First-principles data

HSE06 hybrid DFT predicts that a copper substitutional on magnesium (Cu_Mg) in BaCaMg (I4mm, #107) (1 in every 9 substituted) has an electronic density of states near the Fermi level (within about 0.4 eV) of 0.901 states/eV per atom.
r2SCAN meta-GGA gives neutral oxygen in an interstitial position (O_i) in Sc2Co3Ga (R-3m, #166) (periodic cell with 24 atoms) an electronic density of states near the Fermi level (within about 0.4 eV) of 0.736 states/eV per atom, a spin polarization P close to the Fermi level of -33.23 %, a M_tot per cell of 11.82 μB and a maximum site-projected spin moment of 1.554 μB.
r2SCAN meta-GGA gives a neutral Sb vacancy (site 1 of 6) in InGa5Sb6 (P3m1) (36-atom cell, from the pure elements) (remark: doubtful) a formation energy of 3.16 eV.
r2SCAN+rVV10 predicts that a tin substitutional on indium (Sn_In) (site 2 of 2) in Pt4Pd5In4 (P-1, #2) (1 in every 8 substituted) has an electronic density of states near the Fermi level (within about 0.4 eV) of 0.413 states/eV per atom.